Simulation summary

bare Ru(0001), reaction Ru(EtCp)2 → C14H17Ru* + H* (by C-H scission; Ru(EtCp)2 = bis(ethylcyclopentadienyl)ruthenium) at a full inhibitor layer of (dimethylamino)dimethyl(octyl)silane (bound by SiMe2(nOct)(NMe2) → SiC12H28N* + ½ H2; 1.9 per nm²), 1.57 nm² cell, gas at 10 Pa by transition-state theory on rev-vdW-DF2//r2SCAN+rVV10 (remark: not checked against measurements; with estimated vibrations) -> activation energy of the reaction from the adsorbed state, from the local Arrhenius slope at 250 °C 1.09 eV, log10 of the rate constant from the adsorbed state in s⁻¹ at 250 °C 2.4, log10 of the backward rate constant (s⁻¹) at 250 °C 7.0, log10 of the fraction of impinging molecules that react at 250 °C -7.7
pristine C54-TiSi2(001), reaction MoCl5 → MoCl4* + Cl* at a full inhibitor layer of bis(dimethylamino)dimethylsilane (bound by SiMe2(NMe2)2 → SiC4H12N* + C2H6N*; 1.3 per nm²), less one molecule per cell,, 1.57 nm² periodic slab model by r2SCAN+rVV10 (remark: its electronic state is in doubt; the slab has a lower form) -> Bader charge of the reacting Ti atom at the transition state 1.38 e, Bader charge of the reacting Si atom at the transition state -0.42 e, Bader charge of the reacting Mo atom at the transition state 1.16 e, Bader charge of the reacting Cl atom at the transition state -0.65 e
bare Cu(111), reaction Ru(EtCp)(NC4H4) → Ru(EtCp)* + NC4H4* (Ru(EtCp)(NC4H4) = (ethylcyclopentadienyl)(pyrrolyl)ruthenium) at a full inhibitor layer of aniline (bound by aniline → C6H6N* + ½ H2; 5.4 per nm²), less one molecule per cell,, 1.48 nm² cell, gas at 10 Pa by transition-state theory on rev-vdW-DF2//r2SCAN+rVV10 (remark: not checked against measurements; a higher saddle may lie on the way; a surface atom is drawn up, over an unknown barrier; from a constrained structure, not a true saddle; with estimated vibrations) -> log10 of the rate constant from the adsorbed state in s⁻¹ at 250 °C -14.6
amorphous SiO2 surface with an OH density of 4.1 nm⁻², reaction O-[C5H10F3Si]* + HfCl4 → O-HfCl3* + [C5H10F3Si]Cl at a full inhibitor layer of (dimethylamino)dimethyl(3,3,3-trifluoropropyl)silane (bound by SiMe2(C2H4CF3)(NMe2) + H* → SiC5H10F3* + C2H7N; 2.1 per nm²), 1.45 nm² periodic slab, gas held at 10 Pa by transition-state theory on r2SCAN+rVV10 (remark: not checked against measurements; one patch of a glass that a learned potential made; the slab has a lower form; with estimated vibrations) -> log10 of the site-normalised net rate (s⁻¹) at 150 °C, parallel reactions not considered -15.7, log10 of the site-normalised net rate (s⁻¹) at 250 °C, parallel reactions not considered -12.8, log10 of the site-normalised net rate (s⁻¹) at 350 °C, parallel reactions not considered -10.8
amorphous WO3 with 4.1 OH per nm² (a model of tungsten's native oxide), carrying the product of O-H* + Ru(dmbd)(CO)3 → O-Ru(CO)3(dmbd·H)*, reaction Ru(CO)3(dmbd·H)* + H2 → Ru(CO)2(dmbd·H)(H2)* + CO, 1.46 nm² periodic slab model by optB88-vdW//r2SCAN+rVV10 (remark: not checked against measurements; one patch of a glass that a learned potential made; the ligand could probably leave far faster unaided; the saddle may be that of another motion) -> activation barrier relative to the adsorbed state 1.34 eV, ΔE‡ relative to the separated reactants 1.18 eV
bare TiN(100) slab, reaction ZrCp(NMe2)3 → Zr(C5H5)(NMe2)2* + NMe2* (ZrCp(NMe2)3 = (cyclopentadienyl)tris(dimethylamido)zirconium) at a full inhibitor layer of butanethiol (bound by BuSH → C4H9S* + ½ H2; 5.6 per nm²), less one molecule per cell,, 1.78 nm² periodic slab model by r2SCAN+rVV10 (remark: not checked against measurements; from a constrained structure, not a true saddle; its electronic state is in doubt; the inhibitors move aside, over an unknown barrier; the reference layer relaxed to a lower form) -> activation barrier relative to the adsorbed state 5.40 eV
bare WC(0001), ending in W, reaction Ru(tmm)(CO)3 → Ru(tmm)(CO)2* + CO* (Ru(tmm)(CO)3 = tricarbonyl(trimethylenemethane)ruthenium), 0.88 nm² cell by rev-vdW-DF2//r2SCAN+rVV10 (remark: not checked against measurements) -> reaction energy with the products still adsorbed, referenced to the separated reactants -5.56 eV
bare W(110), reaction MoOF4 → MoF4* + O* at a full inhibitor layer of butanethiol (bound by BuSH → C4H9S* + ½ H2; 6.1 per nm²), 1.48 nm² cell by r2SCAN+rVV10 (remark: not checked against measurements; from a constrained structure, not a true saddle; the inhibitors move aside, over an unknown barrier; the top may be a constrained point on the way into the layer) -> ΔE‡ relative to the separated reactants 0.32 eV, change in transition-state energy on inhibition, inhibited minus uninhibited, most favourable site on each surface 4.59 eV
aminated m-HfO2(001) with 3.8 bridging NH2/nm² and 3.8 bridging OH/nm², reaction O-H* + MoO2Cl2 → O-MoO2Cl* + HCl, 1.06 nm² periodic slab model by HSE06-D3(BJ)//r2SCAN+rVV10 (remark: not checked against measurements; the slab has a lower form) -> ΔE, separated reactants → separated products -0.88 eV
Co(0001) (clean surface), bis(tert-butylimido)bis(dimethylamido)molybdenum adsorbed, 1.47 nm² periodic slab model by r2SCAN+rVV10 -> shortest distance from the molecule's N to the surface's Co 1.96 Å, shortest distance from the molecule's Mo to the surface's Co 2.75 Å, largest Mo-N bond stretch on adsorption 5 %, adsorbate net charge from Bader analysis -0.30 e
Mo(110) (clean surface), reaction [C4H9S]* + InCp → C5H5* + [C4H9S]In (InCp = (cyclopentadienyl)indium) at a full inhibitor layer of butanethiol (bound by BuSH → C4H9S* + ½ H2; 5.9 per nm²), less one molecule per cell,, 1.54 nm² periodic slab, gas held at 10 Pa by transition-state theory on r2SCAN+rVV10 (remark: not checked against measurements; from a constrained structure, not a true saddle; with estimated vibrations) -> log10 of the prefactor of the reaction from the adsorbed state in s⁻¹ at 250 °C 12.1, log10 of the rate constant from the adsorbed state in s⁻¹ at 250 °C 9.6
amorphous Si3N4 with 4.3 NH2 and 4.3 NH per nm², carrying the product of CoCp(CO)2 → Co(C5H5)(CO)* + CO, reaction Co(C5H5)(CO)* + H2 → Co(C5H5)(CO)(H2) (which leaves the surface, with the co-reactant's H-H bond parted), 1.16 nm² cell by optB88-vdW//r2SCAN+rVV10 (remark: not checked against measurements; a lower path may exist; a spin crossing wasn't calculated; a structure isn't fully relaxed; its edge-sharing tetrahedra may be unusually reactive; its electronic state is in doubt; one patch of a glass that a learned potential made; the precursor's own reaction is doubtful; the slab has a lower form) -> activation barrier relative to the adsorbed state 1.14 eV, ΔE‡ relative to the separated reactants 1.02 eV